With PBEsol, we obtain for Re_Ge in zinc-blende Ge0.5Si0.5 (ordered cell, defect charge -1) a distance between Re and its 4 nearest Si neighbours of 2.33 Å and a harmonic rhenium–silicon stretch constant for the 4 closest silicon atoms of 12.6 eV/Å².